DFT results

HSE06 run on BeMgTe4Zn2 [P3m1], (11-20) face, 8.5-Å-thick slab finished: avg. NN distance rNN = 2.552 Å, slab thickness between the outermost nuclei = 7.359 Å, smallest interatomic separation = 2.362 Å
PBEsol run on HgMg2Te4Zn [P-4m2], In_Zn defect, sublattice concentration 1/4 (remark: doubtful) finished: substitution energy = 0.6 eV
PBEsol run on Fe3Gd4MnSi4 [I-42m] finished: average volume per atom = 18 A^3/atom
r2SCAN run on AlIr4, slab cut parallel to the (100) plane, film thickness ~9 Å, {310}-oriented with respect to the parent cubic axes, Pt in place of the outermost Ir finished: N(E) within ~0.2 eV of EF = 0.773 states/eV per atom
r2SCAN+D3(BJ) run on Hf2SSe5Sn [Cm] finished: formation energy from the elements = -1.2 eV/atom
BEEF-vdW run on Pt5Ag3 [Cmmm], neutral Ag vacancy (next to 4 Ag and 8 Pt), 32-atom cell finished: N(E) within ~0.4 eV of EF = 0.857 states/eV per atom
r2SCAN run on Ca4CoMg3S8 [Fmm2] finished: total magnetic moment per atom = 0.2 μB/atom
PBEsol run on RhPt3In, (001) film, about 8 Å thick ({110} on the underlying tetragonal axes), with Cd for the outermost In finished: avg. NN distance rNN = 2.722 Å, geometric thickness (center to center of the outermost atoms) = 6.394 Å, distance from a substituted site to the nearest host atom in the film = 2.877 Å
HISS run on Pt2S2Se4Ta [Cm], freestanding sheet, 1 monolayer (remark: doubtful) finished: E_vac − EF = 4.9 eV
r2SCAN+SOC run on Nb3WMo2 [Imma], (001) surface, 6.8 Å film (remark: doubtful: it includes the strain energy of another functional's geometry) finished: γ_surf = 2.9 J/m²
PET-OMat-S+D3(BJ) (machine-learned potential) run on Al2AsSb [P3m1], (11-20) face, 8.3-Å-thick slab finished: γ_surf = 0.7 J/m²
rMS-RPBEl run on Rh3Y7 [P63mc], neutral O_i defect, 40-atom supercell, Y-rich conditions (remark: doubtful: it includes the strain energy of another functional's geometry) finished: E_f = -4.9 eV
r2SCAN run on Cu4Pt3 [R3], Ni_Cu defect (site 1 of 2), sublattice concentration 1/16 finished: N(E) within ~0.4 eV of EF = 0.707 states/eV per atom
LDA run on BaSbAsO6 [P312], (11-20) surface, 7.7 Å film finished: theoretical direct gap Eg,dir = 2.277 eV
MS1 run on Hf3ZrSe12 [Cm] (remark: doubtful: it includes the strain energy of another functional's geometry) finished: alloy formation enthalpy from the P21/m parent compounds HfSe3 and ZrSe3 = 0.079 meV/atom
PBEsol run on AlCoHf [P-62m] finished: wavenumber of the lowest-lying optical phonon at the Brillouin zone centre (negative if imaginary) = 104.9 cm-1
r2SCAN run on Cl2Mn2S [C2/m], neutral Va_S defect, simulation box of 30 atoms finished: theoretical widest gap in the density of states around EF = 1.103 eV, theoretical highest occupied to lowest unoccupied eigenvalue gap = 1.103 eV
BEEF-vdW run on InGa4N5 [Cm], Mn substituting for Ga (site 3 of 4), 1 in 12 finished: net spin magnetic moment per cell = 4 Bohr magnetons, largest atomic spin magnetic moment = 3.490 Bohr magnetons
r2SCAN run on Al3AuY4 [P4/mmm], (1 1 0) face, 5.0-Å-thick slab finished: E_vac − EF = 3.1 eV
r2SCAN run on GaInSb2 [Pmc21], (1 1 0) face, 3.9-Å-thick slab finished: avg. NN distance rNN = 2.668 Å, slab thickness between the outermost nuclei = 2.265 Å, smallest interatomic separation = 2.622 Å
PET-OMAD-S (machine-learned potential) run on LiYCu2P2 [P-3m1], (10-10) surface, 6.8 Å film finished: γ_surf = 1.6 J/m²
PBEsol run on Cu2P3Zr2 [P-1], O_P defect (next to 4 Cu and 3 Zr), sublattice concentration 1/12 finished: substitution energy = -1.1 eV
r2SCAN+SOC run on AuIr5Zn6 [Immm], neutral Au_Ir defect (site 1 of 3), pure-element reservoirs, 24-atom supercell (remark: doubtful: it includes the strain energy of another functional's geometry) finished: E_f = -0.4 eV
PBEsol run on In2MoO8Te [Cmmm], (0 1 0) face, 10.4-Å-thick slab finished: γ_surf = 0.4 J/m²